* orthorhombic ScB5As6 [Amm2]: rev-vdW-DF2 electronic DOS in a window of about ±0.4 eV centered on the Fermi energy 0.360 states/eV per atom
* CrVO4-type PVO4 [Cmcm], no spin: DFT (PBEsol) electronic DOS in a window of about ±0.4 eV centered on the Fermi energy 0.731 states/eV per atom, energy relative to the ferromagnetically initialized configuration 391.7 meV per V atom
* orthorhombic VMn3O8 [Pmmm], +1.5% isotropic strain within the (010) plane: DFT (PBEsol) (remark: doubtful) electronic DOS in a window of about ±0.4 eV centered on the Fermi energy 0.282 states/eV per atom, spin polarization ratio near the Fermi energy 24.43 %, maximum local spin moment 2.725 μB
* trigonal Zr10AlPb6Sn [P-31m]: DFT-LDA electronic DOS in a window of about ±0.4 eV centered on the Fermi energy 0.635 states/eV per atom
* trigonal Hf2Ti2AlN3 [P-3m1], +0.75% isotropic strain within the (0001) plane: DFT (PBE) electronic DOS in a window of about ±0.4 eV centered on the Fermi energy 0.293 states/eV per atom
* δ3-molybdenum mononitride: PBE+D2 electronic DOS in a window of about ±0.4 eV centered on the Fermi energy 0.404 states/eV per atom
* trigonal Hf3Sn2Se6Te4 [P3m1], using the Hf3Ti2Se6Te4 cell parameters: PBE+D3(BJ) electronic DOS in a window of about ±0.4 eV centered on the Fermi energy 0.364 states/eV per atom
* orthorhombic palladium disulfide (PdS2) [Pbca], -1.6% isotropic strain within the (001) plane: PBE+D3(BJ) (remark: doubtful) electronic DOS in a window of about ±0.4 eV centered on the Fermi energy 0.135 states/eV per atom
* monoclinic SbB7N8 [Cm], uniaxial [010] strain of -0.75%: PBE+D3(BJ) (remark: doubtful: the k-mesh, or the interpolation on it, may be too coarse) electronic DOS in a window of about ±0.4 eV centered on the Fermi energy 0.043 states/eV per atom, strain energy per atom 1.404 meV atom⁻¹, tension-positive uniaxial stress -5.079 GPa
* trigonal W2MoReSe8 [P3m1], at 4 GPa: DFT-LDA electronic DOS in a window of about ±0.4 eV centered on the Fermi energy 0.248 states/eV per atom
* monoclinic MoV3Se8 [C2/m]: DFT (PBEsol) electronic DOS in a window of about ±0.4 eV centered on the Fermi energy 0.611 states/eV per atom, spin polarization ratio near the Fermi energy 3.91 %, maximum local spin moment 1.131 μB
* tetragonal SnIn [P4/mmm]: r2SCAN meta-GGA (remark: doubtful: the k-mesh, or the interpolation on it, may be too coarse) electronic DOS in a window of about ±0.4 eV centered on the Fermi energy 0.475 states/eV per atom